When orthorhombic tridymite (SiO2) (C2221, no. 20) (+1.8% shear deformation between [001] and [100]) is calculated with non-SCC DFTB (tight binding), the energy difference ΔE with respect to the unstrained lattice is 0.385 meV atom⁻¹ and the stress in shear is 0.490 GPa.
We ran PBEsol on Pt2In3 (P-3m1) (-3% uniaxial strain along [11-20], other dimensions held) (remark: doubtful) and found that its energy difference ΔE with respect to the unstrained lattice is 10.76 meV atom⁻¹.
We ran PBEsol on hexagonal SrNiO3 ((11-20) in-plane biaxial strain of +2.4%) and found that its energy difference ΔE with respect to the unstrained lattice is 9.407 meV atom⁻¹ and its average in-plane stress (tensile positive) is 5.159 GPa.
We ran PET-MAD-S 1.6 (machine-learned potential) on rhombohedral Sc3GaAl3N7 (R3m, no. 160) (+2% [1-100] uniaxial strain) and found that its energy difference ΔE with respect to the unstrained lattice is 4.545 meV atom⁻¹ and its uniaxial tensile stress (negative in compression) is 7.263 GPa.
When MgLa2Zn3 (P4/mmm) (+1.5% shear strain between [110] and [001]) is calculated with SevenNet-0 (machine-learned potential), the energy difference ΔE with respect to the unstrained lattice is 0.288 meV atom⁻¹ and the stress in shear is 0.233 GPa.
When Sc2VAsO8 (Amm2) (+2.25% biaxial strain in the (001) plane, other dimensions held) is calculated with r²SCAN (remark: doubtful: two programs disagree under PBEsol), the energy difference ΔE with respect to the unstrained lattice is 9.009 meV atom⁻¹.
When Ti7CoCu8 (Pmm2) (+1.5% uniaxial strain along [001]) is calculated with MACE-MPA-0 (machine-learned potential), the energy difference ΔE with respect to the unstrained lattice is 0.853 meV atom⁻¹ and the uniaxial tensile stress (negative in compression) is 1.258 GPa.
We ran PET-OMAD-S (machine-learned potential) on Ge4SeTe3 (Cm) (-3.6% biaxial strain in the (001) plane, other dimensions held) and found that its energy difference ΔE with respect to the unstrained lattice is 19.69 meV atom⁻¹ and its average in-plane stress (tensile positive) is -3.735 GPa.